| crystal | system | functional | remark | result |
|---|---|---|---|---|
| amorphous In-Ga-Zn oxide (In:Ga:Zn = 2:1:2) | mean spectrum of 8 random O atoms, defect-free, quenched sample 6, 1 eV broadening, energy scale calibrated to ZnO's measured peak | r2SCAN with half a core hole | such values missed their lab check; a learned potential made the glass | onset energy of the oxygen K-edge NEXAFS spectrum at the 0.25 Mb level 531.56 eV; O K-edge XAS centroid (528–548 eV) 538.73 eV; energy position of peak 1 of 2 in the O K-edge X-ray absorption near-edge structure 534.3 eV; position of the 2nd of 2 oxygen K-edge absorption peaks 538.4 eV |
| ZrO₂ in the polar orthorhombic Pca2_1 phase | (101)-oriented layer strained biaxially by -2%, whole-crystal polarization flip in which oxygen goes through the planes of metal atoms, by way of Pbcm | HSE06 on r2SCAN+rVV10 geometries | not checked against measurements | energy barrier for polarization reversal 142.5 meV per formula unit |
| gaseous CF3 | name: trifluoromethyl radical | binary-encounter-Bethe (BEB) theory on G0W0 levels//ωB97X-D3(BJ) | not checked against measurements | total electron ionization cross section at 100 eV 5.01 Å²; total electron ionization cross section at 200 eV 4.70 Å²; total electron ionization cross section at 500 eV 3.16 Å²; total electron ionization cross section at 1000 eV 2.03 Å² |
| GaN(0001) with 75% of the surface Ga atoms terminated by NH₂ and 25% by NH₃, after adsorption of 1.0 HF/nm² | lateral cell area of 1.05 nm² | r2SCAN+rVV10 | the polar slab has an unscreened field | mean net atomic charge (Bader) of added H with 1 N neighbors 0.36 e; average H–N distance for added H with 1 bonded N neighbours 1.013 angstrom |
| bare molybdenum (110) substrate | band of the rock of CH3 bonded to Mo and Si (the 2nd highest in wavenumber of 3 such; 2 modes per cell) at the reacting site after the step SiHMe3 → SiMe3* + H*, lateral cell size 1.1 nm² | r2SCAN+rVV10 | such values missed their lab check in r2SCAN+rVV10; the product may have lower forms | intensity-weighted mean harmonic frequency 755 cm^-1; harmonic frequency ω of the deuterated analog (D for H) 597 cm^-1 |
| amorphous InZnO_x (In/Zn = 2/1) | In atom (bonded to 4 O; to 5 O without the defect; 2.83 Å from the defect) at an O vacancy (charge +2; the missing O was bonded to 2 In and 1 Zn; nearest metals In at 2.4 Å, Zn at 2.6 Å, In at 2.8 Å, In at 3.0 Å and In at 3.1 Å) | LAK on r2SCAN geometries | such values missed their lab check, which had only other elements; a learned potential made the glass | ¹¹⁵In NMR quadrupolar coupling parameter C_Q -222 MHz |
| orthorhombic Hf₀.₅Zr₀.₅O₂(100) slab supported on non-crystalline SiO₂ | Si atom (bonded to 4 O at 1.53 to 1.78 Å; 2.6 Å from the defect's centre; 3.3 Å into the amorphous SiO2 from the interface) at an O vacancy (charge +2; 3.0 Å into the amorphous SiO2 from the interface) in a stack | PBEsol ΔSCF on HSE06 geometries | atoms' shifts narrowly missed their lab check; one small model of the interface; the alloy is an ordered stand-in; the frozen core made Si's shifts 12% too large in test molecules | defect-induced shift in the Si 2p binding energy of the same atom 1.87 eV; contribution of initial-state effects to the silicon 2p XPS shift compared with the same atom without the defect 1.91 eV; final-state relaxation contribution to the Si 2p BE shift vs. the same atom with no defect -0.04 eV |
| bare ruthenium (0001) substrate | band of the Ru-C stretch of CH3 bonded to Al and Ru (mixed with the Al-C stretch of CH3 bonded to Al and Ru; one mode per cell) at the reacting site after the step AlMe3 → AlMe2* + Me*, lateral cell size 1.0 nm² | rev-vdW-DF2 | not checked against measurements; the product may have lower forms | integrated IR absorption intensity per cell, polarised along the surface normal 2.0 km/mol |
| bare Co(0001) slab | C atom (bonded to 2 O and C) of intact adsorbed EtCOOH, coverage 1.19 × 10¹⁴ cm⁻² | PBEsol ΔSCF on r2SCAN+rVV10 geometries | not checked against measurements | C 1s core-level shift vs. C bonded to 2 O and C in gaseous propanoic acid (adsorbate-free surface work function added) -2.32 eV |
| a Ge vacancy near the interface of SiO2 on Si0.5Ge0.5(001) strained to Si | 2.0 Å into the Si0.5Ge0.5 from interface 2, at a site bonded to 1 Ge + 3 Si | HISS | one site in one model; one charge is only metastable; the defect moves or rebonds away from this site; not converged with the cell's size; the same calculation in HSE06 missed its lab check | +2/+1 CTL relative to the Si₀.₅Ge₀.₅ VBM -0.61 eV |
| short-circuited W(110)/Pca2_1-Hf₀.₅Zr₀.₅O₂(001)/W(110) heterostructure | 8 cation planes thick, ordered alloy, bcc W strained to fit the film, abrupt single-domain model, polarization counted from cubic fluorite, with W in place of all the outermost cations and 1 O added for each outermost cation at its top interface, polarized toward the top interface | LDA on r2SCAN+rVV10 geometries | not checked against measurements | out-of-plane electric field in the film (negative when opposite to the polarization) 0.0 MV/cm |
| elementary step CH₂CHCH₂* + O* → CH₂CHCH* + OH* on Rh(100) | - | r2SCAN+rVV10//rev-vdW-DF2 | not checked against measurements | energy change of the surface reaction, each species adsorbed on its own -0.18 eV |
| (101) surface of α-cristobalite SiO₂ with a single-silanol density of 4.9 nm⁻² | C atom (in a molecule with no bond to the surface; bonded to 3 H and C; one of 6 alike) of intact adsorbed Mo(NtBu)2(NMe2)2, coverage 0.61 × 10¹⁴ cm⁻² | HSE06 ΔSCF on r2SCAN+rVV10 geometries | not checked against measurements | core-level C 1s binding-energy shift (relative to C bonded to 3 H and C in gaseous Mo(NtBu)2(NMe2)2) 0.59 eV |
| a Si dangling bond (backed by two C and one N) with Al in place of the Si near the interface of nitrided SiO2 on 4H-SiC(11-20) | 0.7 Å into the 4H-SiC from interface 2 | HSE06 | one site in one model; a hybrid's energy for a metal is a doubtful reference; not checked against measurements | passivation reaction energy (negative if exothermic) exchanging atoms with fcc Al and Si (Fermi level at mid-gap of 4H-SiC) -1.13 eV |
| SiHCl₃ on bare TiN(111) (Ti termination) | intact molecule, surface coverage 1.08 nm^-2 | r2SCAN+rVV10 in VASP | this method missed its lab check; the slab's magnetism is unchecked; the slab's magnetism is probably much exaggerated; at best metastable, as a reacted form is lower in r2SCAN+rVV10 | adsorption energy, defined as E(adsorbate/surface) − E(surface) − E(free adsorbate) -0.71 eV |
| the gas-phase dissociative electron attachment e⁻ + MnCp(CO)(PH3) → Mn(CO)(PH3)⁻ + Cp | - | PBE0-D3(BJ)//ωB97X-D3(BJ) | not checked against measurements; a ground state's spin is unsure | reaction threshold energy from thermochemistry at 0 K 2.90 eV |